With LC-ωPBE, we obtain for LaKSSe (R3m, no. 160) a calculated lowest direct bandgap of 8.494 eV.
Calculations on ZrCaSeO6 (P312, no. 149) (+1.6% biaxial strain in the (11-20) plane) with M06 yield a calculated lowest direct bandgap of 4.829 eV.